Task: estimate the PBEsol result for Mg at the Mn position in CuAu-I-type MnPd (1 in every 16 substituted).
Answer: energy of substitution -0.80 eV

Q: What does HSE06 give for orthorhombic Mo2WPt6Cu3 (Cmmm)?
A: The E_form is -0.32 eV per atom.

Q: What does PBEsol give for tetragonal HoAu2(0 0 1) (I4/mmm) (t_film = 9.0 Å)?
A: The electron work function is 4.64 eV.

Task: estimate the PBEsol result for a neutral Sn vacancy defect in orthorhombic ZrSnTe4 (Imma) (pure-element reservoirs, 24-atom supercell).
Answer: formation energy E_f 1.64 eV